Simulation summary

single Br atom inserted into amorphous Ta$_{36}$Si$_{14}$N$_{50}$, in one cell, at the highest saddle of the easiest endless path, with nearby atoms Si 2.30, Ta 2.48, N 2.53, Ta 2.60, N 2.63, Ta 2.70, Ta 3.01 Å away, without zero-point energy by PBEsol on rescaled r²SCAN geometries (remark: not checked against measurements; for H in metallic glasses such barriers are mostly above the measured ones; a learned potential made the glass) → permeability activation energy E$_Φ$ per atom referenced to Br$_2$(g) 3.70 eV
an extra O atom in amorphous TiB2, in one cell, at the highest saddle of the easiest endless path, with nearby atoms B 1.75, Ti 2.00, Ti 2.02, Ti 2.02 Å away, without zero-point energy by r2SCAN (remark: not checked against measurements; for H in metallic glasses such barriers are mostly above the measured ones; a learned potential made the glass) → activation energy Q$_p$ for permeation from gaseous triplet O$_2$ on a per-atom basis -0.69 eV, E$_a$,diff 3.24 eV
an extra C atom in amorphous Ru37Ta37N26, in one cell, at the highest saddle of the easiest endless path, with nearby atoms Ru 1.86, Ru 1.87, Ta 2.10, Ru 2.18 Å away, without zero-point energy by r2SCAN (remark: not checked against measurements; an unconverged hop may be higher; for H in metallic glasses such barriers are mostly above the measured ones; a learned potential made the glass) → solution energy plus diffusion barrier per atom, from diamond 1.92 eV, E$_a$,diff 2.15 eV
single H atom inserted into amorphous Ru$_{72}$B$_{28}$, single cell, highest saddle point on the lowest-barrier percolation path, Ru neighbors at 1.67, 1.69 and 1.75 Å, no ZPE correction by PBEsol on rescaled r²SCAN geometries (remark: the same calculation in r2SCAN missed its lab check on diffusion barriers; for H in metallic glasses such barriers are mostly above the measured ones; a learned potential made the glass) → permeability activation energy E$_Φ$ per atom referenced to H$_2$(g) 0.59 eV, E$_a$,diff 0.65 eV